DFT results

the Ni-Cu-Pb compound Ni$_{2}$CuPb in Fm$\bar{3}$m, cubic was studied in PET-OMat-S (machine-learned potential), where its volume equals 14.2 Å³ per atom.
Within rev-vdW-DF2, the hafnium tin selenide HfSn$_{2}$Se$_{6}$ in C2/m, monoclinic is found to have a volume of 26.0 Å³ per atom.